Within DFT-r2SCAN, trigonal Ti₃VAl₂N₂ (11-20) in P3m1 (7.3 Å thick film) is found to have an E_vac − E_F of 3.40 eV.

triclinic LaY₅AsP₅ in P1 was studied in PET-MAD-S 1.6 (machine-learned potential), where its transverse elastic wave velocity in the polycrystal equals 3.467 km/s and its elastic-constant Debye temperature T_D equals 395.4 K.

A Ti dopant on a Zr site in scheelite-type ZrSiO₄ (substituted fraction x = 1/4) was studied in sX-LDA, where its calculated largest energy gap near the Fermi level equals 4.116 eV and its calculated E_gap (HOMO-LUMO) equals 4.116 eV. Measurements on undoped ZrSiO4 (body-centred tetragonal, I41/amd) find a band gap of 6.5 eV (approximate experimental value).

Within DFT-PBEsol, a Be dopant on a Cu site (site 2 of 3) in triclinic Cu₂C₃S₃ in P-1 (substituted fraction x = 1/8) is found to have a lattice parameter a of 3.819 angstrom, a lattice constant b of 8.217 angstrom, a unit-cell parameter c of 8.333 angstrom, an average bond length at the dopant site (4 nearest neighbors) of 2.164 angstrom and a relative variation of the volume per atom of -0.561 %.

Within DFT-HSE06, a Pt dopant on a Si site (site 1 of 2) in orthorhombic SiO₂ in P2₁2₁2₁ (12.5% Pt doping) is found to have a calculated largest energy gap near the Fermi level of 3.363 eV, a calculated E_gap (HOMO-LUMO) of 2.047 eV, a cell spin magnetic moment of 2 μ_B and a maximum local spin moment of 0.849 μ_B. In the lab, undoped SiO2 (α-quartz, P3121) shows a band gap of 8.9 eV.

Within DFT-HSE06, a neutral Zr vacancy (site 4 of 5) in Mg3HfZr12 in P4/mmm (32-atom cell) is found to have a N(E) within ~0.4 eV of E_F of 0.932 states/eV per atom.

orthorhombic Cd₆STe₅ in C222 was studied in B1WC, where its calculated largest energy gap near the Fermi level equals 1.476 eV and its calculated E_gap (HOMO-LUMO) equals 1.476 eV.

Within DFT-PBEsol, monoclinic TaNb₁₀ in C2/m is found to have a volume per atom of 17.5 Å3/atom.